DFT results

With r2SCAN, we obtain for LaPdCuSn2 (P21/m) a colour CIELAB (L*) of 75, a colour CIELAB (a*) of 3, a colour CIELAB (b*) of 5 and a colour CIELAB (C*) of 6.
With r2SCAN, we obtain for Mg2PdZn2 (C2/c) a plasma frequency of 6.26 eV, a rms Fermi velocity of 8.98 ×10⁵ m/s, a resistivity times mean free path of 12.2 ×10⁻¹⁶ Ω m², a lowest plasma frequency of 5.55 eV, a highest plasma frequency of 6.78 eV and a resistivity times mean free path along best axis of 10.6 ×10⁻¹⁶ Ω m².